Simulation summary

formula; space group; theory; Ni(II) ³T2 crystal-field band energy [eV]; d–d excitation energy to the ³T_1(F) state of nickel(II) [eV]; ligand-field excitation energy to the ³T_1(P) state of nickel(II) [eV]
NaMgVO4; Cmcm; NEVPT2; 0.81; 1.48; 3.15
Zn2ThGe4O12; P4/nbm; NEVPT2; 0.77; 1.41; 3.11
barium yttrium magnesium oxide (BaY2MgO5); Immm; NEVPT2; 1.08; 2.11; 3.67